Computed values

We ran r2SCAN+rVV10 on a neutral Be atom on In's site in clean InP(001)-(2×4) with surface heterodimers (in-plane supercell area 2.77 nm²) (remark: includes a rearrangement of the surface) and found that its mean length of the Be atom's bonds to the host (in the second atomic layer (a fourfold site next to one cation)) is 2.16 Å.
We ran r2SCAN+rVV10 on a neutral Be atom on Ga's site in bare GaN(10-10) (in-plane supercell area 1.32 nm²) (remark: a carrier lies partly on the slab's underside) and found that its average Be-host bond distance d_avg (surface atomic layer) is 1.68 Å, its average beryllium–host bond length (beryllium in the second atomic layer) is 1.78 Å, its average Be–host bond length for Be in the third atomic layer is 1.82 Å, its mean length of the Be atom's bonds to the host (in the fourth atomic layer) is 1.81 Å and its mean distance from beryllium in the sixth atomic layer to its bonded host neighbours is 1.82 Å.